Simulation summary

monoclinic hafnium dioxide, carbon atom occupying an oxygen lattice site paired with a tungsten atom occupying a hafnium lattice site, charge 0, on the O site with 3 Hf at 2.04 to 2.14 Å, atom: W with 1 C at 1.77 Å and 6 O at 2.02 to 2.47 Å, part of the defect | HSE06 ΔSCF on r2SCAN geometries (remark: such values missed their lab check, which had only other elements) | W 4f core-level shift with respect to W_Hf in the +2 charge state: -3.42 eV
W(001)/o-Hf0.5Zr0.5O2/W(001) capacitor with an excess of 6.0 O/nm², W atom (bonded to 1 O at 2.29 Å and 11 W at 2.72 to 3.32 Å; 2.9 Å from the defect's centre; 1.4 Å into the electrode from the electrode's outer plane that the polarization points towards) at a W vacancy (in the electrode's outer plane that the polarization points towards) in a stack | PBEsol ΔSCF on r2SCAN geometries (remark: atoms' shifts narrowly missed their lab check; one small model of the interface; the stack has a lower, rebuilt form; includes a wider rearrangement of the stack; atoms move off their sites) | W 4f core-level shift relative to the same atom in the defect-free structure: 0.35 eV | initial-state component of the W 4f CLS vs. the same atom in the defect-free cell: 0.48 eV | final-state contribution to the W 4f core-level shift relative to the same atom without the defect: -0.13 eV